First-principles data

We ran DFT-LDA on Pb_{Cu} in stannite Cu2HgSiTe4 (site fraction 1/10) and found that its substitution energy is 1.34 eV.
We ran rVV10 on NaAuGe (Imm2, no. 44) and found that its density of electronic states g(E) within roughly 0.4 eV on either side of the Fermi level is 0.294 states/eV per atom.
When Ba_{La} in Sr2LaTaO6 (P21/c, no. 14) (site fraction 1/4) is calculated with DD-PBE0, the calculated largest eigenvalue gap in the neighborhood of the Fermi level is 4.755 eV, the calculated occupied-unoccupied gap is 0.997 eV, the total magnetic moment per cell is 1 μB and the largest atomic spin magnetic moment is 0.261 μB.
We ran GGA-PBEsol on the (11-20) facet of CePdSb (P63/mmc, no. 194) (t_film = 4.6 Å) and found that its surface energy γ is 1.11 J m⁻².
We ran r2SCANh on Ag_{Pb} in pyrite-type lead dioxide (Pa-3, no. 205) (site fraction 1/8) (remark: doubtful: the moment doesn't fit the electron count, so bands are partly filled on this k-mesh) and found that its calculated occupied-unoccupied gap is 0.000 eV, its total magnetic moment per cell is 0.750 μB and its largest atomic spin magnetic moment is 0.307 μB.
When Sc3RuGa2Zn3 (P-62m, no. 189) is calculated with r2SCAN meta-GGA, the mass density is 6.102 g/cc, the avg. NN distance rNN is 2.586 Å, the cell length a is 6.495 Å, the c lattice constant is 4.256 Å and the mean nearest-neighbour (NN) distance of zinc for a coordination number of 6 is 2.603 Å.
When Ga_{Al} in CNAS (Ca3Al3Si2NbO14) (site fraction 1/6) is calculated with HSE06 hybrid DFT, the cell length a is 8.040 Å, the c lattice constant is 4.922 Å, the ⟨dNN⟩ (dopant site, 4-fold coordination) is 1.843 Å and the relative change in mean atomic volume is 0.703 %.
When the (001) facet of NiV2O6 (nickel metavanadate) (C2/c, no. 15) (t_film = 5.3 Å) is calculated with GGA-PBEsol (remark: doubtful: two programs disagree under PBEsol), the calculated band gap is 0.47 eV.